Y11AuGa20O48 [#5] / r²SCANh / theoretical VBM–CBM gap 2.89 eV
PdIn2 [#221] / r2SCAN / volume 21.4 Å3/atom
In4SnBi2Te [#99] / r²SCAN+rVV10 / bulk modulus K 36 GPa
Fe3Zn2B [#213] / r2SCAN / density 7.62 g/cm3 / energy relative to the most stable decomposition products 93 meV per atom / cohesive energy per atom 3.89 eV per atom / density of states at the Fermi level 0.21 per eV per atom
Na2ZnSiSe4 [#121] / r2SCAN / total magnetic moment per atom 0.00 μB/atom
Cs8Hf2Zr2Ti11GeO35Te [#1] / r2SCAN / total magnetic moment per atom 0.00 μB/atom
Mn2Ir3Pt2 [#139] / r2SCAN / volume 14.3 Å3/atom
LiY4AlSi2 [I4/mcm] / PBEsol / formation energy from the elements -0.58 eV per atom